| Formula | System | Method | Remark | Density of states within about 0.4 eV of the Fermi level [states/eV per atom] | Spin polarisation near the Fermi level [%] |
|---|---|---|---|---|---|
| UNI | neutral vacancy on the U sublattice in a sheet, 24-atom cell | r2SCAN meta-GGA | doubtful | 0.481 | 99.64 |